Simulation summary

ωB97M-V/C-PCM//B3LYP-D4 run on aqueous oxidation of the Si-Si bond of Si(SiH3)F2-SiH3 (a cluster model of silicon) by H2O2 with F⁻, multi-step oxidation pathway, 3 extra explicit waters, 1 mol L⁻¹ pre-associated etchant (remark: this method missed its lab check; the change with temperature is unreliable) finished: base-10 logarithm of the per-bond Eyring rate in s⁻¹ at 80 °C and a pre-associated etchant concentration of 1 mol L⁻¹ = 5.4
LC-ωPBE-D3(BJ)/SMD//B3LYP-D4 run on the aqueous cleavage of the Si-Ge bond of SiH(GeH3)F-GeH3 (a cluster model of SiGe) by F⁻, 3 further explicit waters, etchant at 1 mol/L, associative path (remark: this method missed its lab check; the change with temperature is unreliable; ωB97M-V's barriers for Ge and SiGe are far above those from measured etch rates) finished: base-10 logarithm of the per-bond Eyring rate in s⁻¹ at 80 °C and an etchant concentration of 1 mol L⁻¹ = 1.8
PBE0-D3(BJ)/SMD//B3LYP-D4 run on aqueous cleavage of the Si-Si bond of Si(OSiH3)(SiH3)2-SiH3 (a cluster model of silicon under its native oxide) by HF, 3 additional explicit water molecules, 1 M etchant, associative mechanism (remark: this method missed its lab check; the change with temperature is unreliable) finished: base-10 logarithm of the per-bond Eyring rate in s⁻¹ at 80 °C and an etchant concentration of 1 mol L⁻¹ = -3.9
PBE0-D3(BJ)/SMD//B3LYP-D4 run on rupture of the Si–O bond of Si(OH)₃-OSiH₃ (a molecular model of SiO₂) on attack by acetic acid in water, 3 additional explicit water molecules, 1 M etchant, associative mechanism (remark: this method missed its lab check; the change with temperature is unreliable) finished: base-10 logarithm of the per-bond Eyring rate in s⁻¹ at 80 °C and an etchant concentration of 1 mol L⁻¹ = -0.3
r2SCAN-D4/SMD//B3LYP-D4 run on the aqueous cleavage of the Si-Ge bond of SiHF2-GeH3 (a cluster model of SiGe) by F⁻, 3 further explicit waters, etchant at 1 mol/L, associative path (remark: this method missed its lab check; the change with temperature is unreliable; ωB97M-V's barriers for Ge and SiGe are far above those from measured etch rates) finished: base-10 logarithm of the per-bond Eyring rate in s⁻¹ at 80 °C and an etchant concentration of 1 mol L⁻¹ = 5.5
r2SCAN-D4/SMD//B3LYP-D4 run on Si–O bond cleavage at SiF₂-O in the SiF₂O(SiH₂O) ring (a cluster model of strained SiO₂) by HF in aqueous solution, 3 additional explicit water molecules, 1 M etchant, associative mechanism (remark: this method missed its lab check; the change with temperature is unreliable; rough, as its top isn't a saddle) finished: base-10 logarithm of the per-bond Eyring rate in s⁻¹ at 80 °C and an etchant concentration of 1 mol L⁻¹ = 7.1
r2SCAN-D4/SMD//B3LYP-D4 run on aqueous cleavage of the Si-Si bond of Si(BH3⁻)(SiH3)(OH)-SiH3 (a cluster model of silicon with boron) by HF, extra explicit H2O: 3, etchant: 1 mol/L, pathway: direct, no adduct (remark: this method missed its lab check; the change with temperature is unreliable) finished: base-10 logarithm of the per-bond Eyring rate in s⁻¹ at 80 °C and an etchant concentration of 1 mol L⁻¹ = -3.4
ωB97M-V/C-PCM//B3LYP-D4 run on HF-aided reaction of liquid water with SiH₂(SiH₃)-Cl (a cluster model of silicon after a halogen etch) that breaks the Si-Cl bond, 3 additional explicit water molecules, 1 M etchant, associative mechanism (remark: this method missed its lab check; the change with temperature is unreliable; rough, as its top isn't a saddle) finished: base-10 logarithm of the per-bond Eyring rate in s⁻¹ at 80 °C and an etchant concentration of 1 mol L⁻¹ = 5.7
DLPNO-CCSD(T)/CBS//B3LYP-D4 plus ωB97M-V/SMD solvation run on Si–N bond cleavage by F⁻ in the silicon nitride cluster model Si(OH)₃-NHSiH₃ in aqueous solution, no further explicit waters, etchant at 1 mol/L, associative path (remark: this method missed its lab check; the change with temperature is unreliable; with so few waters the separated reactants lie too high, so the etchant seems too reactive; ωB97M-V's Si-N barriers are far below those from measured etch rates) finished: base-10 logarithm of the per-bond Eyring rate in s⁻¹ at 80 °C and an etchant concentration of 1 mol L⁻¹ = 1.6
PBE0-D3(BJ)/SMD//B3LYP-D4 run on hydrolytic cleavage of the yttrium–oxygen bond of the Y₂O₃ model compound YCl₂(H₂O)-OY(OH)₂(H₂O) by H2O in an aqueous medium, hydrolysis in pure water, 3 additional explicit water molecules (remark: this method missed its lab check; the change with temperature is unreliable; the metal has fewer neighbors than in many solids, so may react far more easily than its film; the metal may hold too few waters; ωB97M-V's barriers on metals are below measured ones; forms with a further bridge, which can be much lower, were left out) finished: base-10 logarithm of the per-bond Eyring rate (s⁻¹) in neat water at 80 °C = 7.4, base-10 logarithm of the per-bond Eyring rate (s⁻¹) in neat water at 160 °C = 8.6
LC-ωPBE-D3(BJ)/SMD//B3LYP-D4 run on the aqueous oxidation of the Si-Si bond of SiH2(SiH3)-SiH3 (a cluster model of silicon) by H2O2, 3 further explicit waters, etchant at 1 mol/L, multistep oxidation (remark: this method missed its lab check; the change with temperature is unreliable) finished: base-10 logarithm of the per-bond Eyring rate in s⁻¹ at 80 °C and an etchant concentration of 1 mol L⁻¹ = -11.5
ωB97M-V/C-PCM//B3LYP-D4 run on OH⁻-mediated Si–O bond scission in [Si(OH)₃–OB(OH)₃]⁻ (borosilicate glass cluster model) in water, 3 additional explicit water molecules, 1 M etchant, associative mechanism (remark: this method missed its lab check; the change with temperature is unreliable; continuum solvation is poor at so high a charge) finished: base-10 logarithm of the per-bond Eyring rate in s⁻¹ at 80 °C and an etchant concentration of 1 mol L⁻¹ = 2.8
LC-ωPBE-D3(BJ)/SMD//B3LYP-D4 run on peracetic acid oxidation of the Ge–Ge bond of the Ge model cluster Ge(GeH₃)(OH)₂–GeH₃ in water, microsolvated by 3 additional H2O, c(etchant) = 1 mol/L, oxidation in multiple steps (remark: this method missed its lab check; the change with temperature is unreliable; ωB97M-V's barriers for Ge and SiGe are far above those from measured etch rates) finished: base-10 logarithm of the per-bond Eyring rate in s⁻¹ at 80 °C and an etchant concentration of 1 mol L⁻¹ = -9.1
r2SCAN-D4/SMD//B3LYP-D4 run on aqueous cleavage of the Si-O bond of SiH(SiH3)2-OH (a cluster model of silicon) by HF with H3O⁺, microsolvated by 3 additional H2O, c(preassociated etchant) = 1 mol/L, associative path (remark: this method missed its lab check; the change with temperature is unreliable) finished: base-10 logarithm of the per-bond Eyring rate in s⁻¹ at 80 °C and a pre-associated etchant concentration of 1 mol L⁻¹ = 4.8
PBE0-D3(BJ)/SMD//B3LYP-D4 run on the aqueous cleavage of the Ge-F bond of [GeF4-F]⁻ by water (helped by HF), 3 further explicit waters, etchant at 1 mol/L, associative path (remark: this method missed its lab check; the change with temperature is unreliable) finished: base-10 logarithm of the per-bond Eyring rate in s⁻¹ at 80 °C and an etchant concentration of 1 mol L⁻¹ = 4.4
ωB97M-V/C-PCM//B3LYP-D4 run on Nb–O bond cleavage in NbO(OH)₂-ONbO(OH)₂ (a cluster model of Nb₂O₅) by OH⁻ in aqueous solution, 3 additional explicit water molecules, 1 M etchant, hydrolysis (remark: this method missed its lab check; the change with temperature is unreliable; the metal has fewer neighbors than in many solids, so may react far more easily than its film; the metal may hold too few waters; ωB97M-V's barriers on metals are below measured ones; forms with a further bridge, which can be much lower, were left out) finished: base-10 logarithm of the per-bond Eyring rate in s⁻¹ at 80 °C and an etchant concentration of 1 mol L⁻¹ = 1.5
ωB97M-V/C-PCM//B3LYP-D4 run on Ti–O bond-breaking reaction in the etching of TiO₂ by aqueous HF₂⁻ with NH₄⁺, modeled by the Ti(OH)₃-OTi(OH)₃ cluster, extra explicit H2O: 3, etchant: 1 mol/L, preassociated, pathway: metal binds incoming ligand first (remark: this method missed its lab check; the change with temperature is unreliable; the metal has fewer neighbors than in many solids, so may react far more easily than its film; the metal may hold too few waters; ωB97M-V's barriers on metals are below measured ones; forms with a further bridge, which can be much lower, were left out) finished: base-10 logarithm of the per-bond Eyring rate in s⁻¹ at 80 °C and a pre-associated etchant concentration of 1 mol L⁻¹ = 5.8
ωB97M-V/C-PCM//B3LYP-D4 run on the aqueous cleavage of the P-O bond of PO(OH)2-OSi(OH)3 (a cluster model of phosphosilicate glass) by H3PO4, 3 further explicit waters, etchant at 1 mol/L, direct path with no adduct (remark: this method missed its lab check; the change with temperature is unreliable) finished: base-10 logarithm of the per-bond Eyring rate in s⁻¹ at 80 °C and an etchant concentration of 1 mol L⁻¹ = -12.9, base-10 logarithm of the per-bond Eyring rate in s⁻¹ at 160 °C and an etchant concentration of 1 mol L⁻¹ = -10.0
r2SCAN-D4/SMD//B3LYP-D4 run on aqueous cleavage of the Si-O bond of Si(OH)3-OSi(OH)3 (a cluster model of SiO2) by water (helped by acetic acid), 3 additional explicit water molecules, 1 M etchant, associative mechanism (remark: this method missed its lab check; the change with temperature is unreliable) finished: base-10 logarithm of the per-bond Eyring rate in s⁻¹ at 80 °C and an etchant concentration of 1 mol L⁻¹ = 0.9
ωB97M-V/C-PCM//B3LYP-D4 run on aqueous cleavage of the Si-O bond of Si(OH)3-OH by HF with HCl, microsolvated by 3 additional H2O, c(preassociated etchant) = 1 mol/L, associative path (remark: this method missed its lab check; the change with temperature is unreliable) finished: base-10 logarithm of the per-bond Eyring rate in s⁻¹ at 80 °C and a pre-associated etchant concentration of 1 mol L⁻¹ = 2.3
LC-ωPBE-D3(BJ)/SMD//B3LYP-D4 run on aqueous cleavage of the Ga-N bond of Ga(OH)2(H2O)-NHGa(OH)2(H2O) (a cluster model of GaN) by oxalic acid, 3 additional explicit waters, etchant concentration 1 mol/L, via initial coordination of the entering group to the metal (remark: this method missed its lab check; the change with temperature is unreliable; rough, as its top isn't a saddle; the metal has fewer neighbors than in many solids, so may react far more easily than its film; the metal may hold too few waters; ωB97M-V's barriers on metals are below measured ones; forms with a further bridge, which can be much lower, were left out) finished: base-10 logarithm of the per-bond Eyring rate in s⁻¹ at 80 °C and an etchant concentration of 1 mol L⁻¹ = 3.0
LC-ωPBE-D3(BJ)/SMD//B3LYP-D4 run on NH₄⁺-assisted cleavage by F⁻ of the Si–Ge bond in a SiH₂(GeH₃)-GeH₃ cluster representing SiGe in water, adduct-free direct pathway, 1 M etchant as a preformed complex, 3 added explicit waters (remark: this method missed its lab check; the change with temperature is unreliable; rough, as its top isn't a saddle; a lower path may exist; ωB97M-V's barriers for Ge and SiGe are far above those from measured etch rates) finished: base-10 logarithm of the per-bond Eyring rate in s⁻¹ at 80 °C and a pre-associated etchant concentration of 1 mol L⁻¹ = -5.5
LC-ωPBE-D3(BJ)/SMD//B3LYP-D4 run on aqueous cleavage of the Ge-O bond of GeH2(GeH3)-OH (a cluster model of germanium) by HF2⁻, 3 additional explicit water molecules, 1 M etchant, associative mechanism (remark: this method missed its lab check; the change with temperature is unreliable; rough, as its top isn't a saddle) finished: base-10 logarithm of the per-bond Eyring rate in s⁻¹ at 80 °C and an etchant concentration of 1 mol L⁻¹ = 3.3
PBE0-D3(BJ)/SMD//B3LYP-D4 run on wet-etch step in which aqueous HF₂⁻ breaks the Si-H bond in silicon native oxide (modeled as the cluster Si(OSiH₃)₂(SiH₃)-H), 3 additional explicit water molecules, 1 M etchant, associative mechanism (remark: this method missed its lab check; the change with temperature is unreliable; a lower path may exist) finished: base-10 logarithm of the per-bond Eyring rate in s⁻¹ at 80 °C and an etchant concentration of 1 mol L⁻¹ = -4.4